B3N2P (C222)
functional: GFN1-xTB (tight binding)
longitudinal wave velocity of the polycrystalline aggregate: 13.29 km/s
transverse sound velocity vt of the polycrystalline aggregate: 8.320 km/s
Debye characteristic temperature from elastic data: 1374 K

Fe5Sn (Cmmm)
functional: DFT-PBEsol
longitudinal wave velocity of the polycrystalline aggregate: 5.215 km/s
transverse sound velocity vt of the polycrystalline aggregate: 2.649 km/s
Debye characteristic temperature from elastic data: 381.8 K

monoclinic BaSrCa3Te5 (Cm)
functional: DFT-r2SCAN
longitudinal wave velocity of the polycrystalline aggregate: 3.819 km/s
transverse sound velocity vt of the polycrystalline aggregate: 2.235 km/s
Debye characteristic temperature from elastic data: 223.9 K

cubic Cs2CaMgF6 (Fm-3m)
functional: PET-MAD-S 1.6 (machine-learned potential)
longitudinal wave velocity of the polycrystalline aggregate: 5.012 km/s
transverse sound velocity vt of the polycrystalline aggregate: 2.864 km/s
Debye characteristic temperature from elastic data: 373.4 K

tetragonal calcium ferrate(VI) (CaFeO4) (I41/a)
functional: DFT-PBEsol
longitudinal wave velocity of the polycrystalline aggregate: 5.982 km/s
transverse sound velocity vt of the polycrystalline aggregate: 3.028 km/s
Debye characteristic temperature from elastic data: 440.7 K

cubic ZrCo4Cu (F-43m)
functional: SevenNet-l3i5 (machine-learned potential)
longitudinal wave velocity of the polycrystalline aggregate: 4.995 km/s
transverse sound velocity vt of the polycrystalline aggregate: 2.146 km/s
Debye characteristic temperature from elastic data: 308.3 K

monoclinic V8NiPd3 (C2/m)
functional: DFT-PBEsol
longitudinal wave velocity of the polycrystalline aggregate: 5.974 km/s
transverse sound velocity vt of the polycrystalline aggregate: 2.734 km/s
Debye characteristic temperature from elastic data: 389.1 K

rhombohedral Pb2HfZrO6 (R3)
functional: DFT-r2SCAN
longitudinal wave velocity of the polycrystalline aggregate: 3.000 km/s
transverse sound velocity vt of the polycrystalline aggregate: 1.765 km/s
Debye characteristic temperature from elastic data: 224.5 K